Simulation summary

| formula | space group | functional | result |
|---|---|---|---|
| La2Cu4Zn5 | Fmmm, orthorhombic | r2SCAN meta-GGA | D(EF) 0.43 per eV per atom |
| AgF2 | Cmce, orthorhombic | r2SCAN meta-GGA | bandgap pressure coefficient αP -12.8 meV/GPa; calculated band gap volume deformation potential 0.63 eV; calculated change in the smallest direct energy gap per unit volumetric strain -0.11 eV; d ln M/d ln V -0.32; bulk modulus 49.5 GPa |
| C14H19N3O3 | P-1, triclinic | r2SCAN+rVV10 | ⟨V_Bader⟩(C) 7.8 Å³; ⟨V_Bader⟩(H) 6.1 Å³; ⟨V_Bader⟩(O) 17.6 Å³; ⟨V_Bader⟩(N) 15.0 Å³ |
| Ta2MoSe6 | C2/m, monoclinic | r2SCAN+rVV10 | ⟨V_Bader⟩(Ta) 13.0 Å³; ⟨V_Bader⟩(Mo) 14.6 Å³; ⟨V_Bader⟩(Se) 26.3 Å³ |
| tetragonal Tl3PbBr5 | - | r2SCAN shifted to the HSE06 gap + spin-orbit coupling | refractive index n (λ → ∞) 2.37; ion-clamped dielectric constant 5.63; refractive index n (λ = 589 nm) 2.55; long-wavelength birefringence 0.020; birefringence at 589 nm 0.030; Abbe number (νd) 9.2 |
| NiRh3B2 | Ibam, orthorhombic | r2SCAN meta-GGA | Drude plasma frequency 3.67 eV; Fermi-surface rms average of vF 3.22 ×10⁵ m/s; electrical resistivity times electron MFP 13.0 ×10⁻¹⁶ Ω m²; min. plasma freq. 3.07 eV; maximum Drude plasma frequency 4.02 eV; ρ × λ (best axis) 10.6 ×10⁻¹⁶ Ω m² |
| MgFe2SnO6 | R3, rhombohedral | r2SCAN+U | electron mass m* in the basal (ab) plane 4.8 m_0; electron effective mass along c 22 m_0 |
| CaWN3 | C2/m, monoclinic | r2SCAN shifted to the HSE06 gap | calculated excess of the optical onset over the energy gap 0.10 eV; direct-transition absorption onset at α = 10 × 10⁴ cm⁻¹ 2.83 eV; ideal solar cell efficiency for a 0.5 μm thick absorber with direct absorption only 27.4 % |